DFT results

Within r²SCAN-L, CaAgSeI (space group R-3m, rhombohedral) (remark: doubtful: it includes the strain energy of another functional's geometry) is found to have a ΔHf of -1.31 eV atom⁻¹.

TaGeSi (space group I4mm) was studied in DFT (PBEsol), where its ΔHf equals -0.37 eV atom⁻¹.

Within SOGGA, Hg3Zn4Se7 (space group R3) (remark: doubtful: it includes the strain energy of another functional's geometry) is found to have a ΔHf of -0.41 eV atom⁻¹.

Within hybrid DFT (HSE06), CdMgPt2Al (space group I-4m2, tetragonal) is found to have a ΔHf of -0.68 eV atom⁻¹.

Na2ScAsS4 (space group P2/m, monoclinic) was studied in DFT (PBEsol), where its ΔHf equals -1.19 eV atom⁻¹.

Within r²SCAN+D4, Na4BaAs2 (space group R-3m, rhombohedral) is found to have a ΔHf of -0.75 eV atom⁻¹.

ordered K0.5Rb0.5AlO2 (space group I-4, tetragonal) was studied in DFT (PBEsol), where its ΔHf equals -2.58 eV atom⁻¹.

Within DFT (r2SCAN), RuPt3 (space group Pm-3m, cubic) is found to have a ΔHf of 0.07 eV atom⁻¹.

BeCdGe2P4 (space group I-4) was studied in r²SCAN+D3(BJ) (remark: doubtful: it includes the strain energy of another functional's geometry), where its ΔHf equals -0.20 eV atom⁻¹.

Within DFT-LDA, In2GaAs3 (space group Imm2, orthorhombic) is found to have a ΔHf of -0.23 eV atom⁻¹.

Fe3CoSn8 (space group P422, tetragonal) was studied in PET-OMat-S (machine-learned potential) (remark: not the ground state), where its ΔHf equals -0.01 eV atom⁻¹.

MgAl2Se4 (space group P-42m, tetragonal) was studied in DFT (r2SCAN), where its ΔHf equals -1.15 eV atom⁻¹.

In4AlBi4Sb (space group P1, triclinic) was studied in DFT (PBEsol), where its ΔHf equals 0.04 eV atom⁻¹.

ZrNiCuAl (space group P-3m1, trigonal) was studied in WC, where its ΔHf equals -0.53 eV atom⁻¹.

HfZr2SSe5 (space group Cm, monoclinic) was studied in r²SCAN+D3(BJ), where its ΔHf equals -1.62 eV atom⁻¹.

Within DFT (PBEsol), AgTaO3 (space group R-3, rhombohedral) is found to have a ΔHf of -2.00 eV atom⁻¹.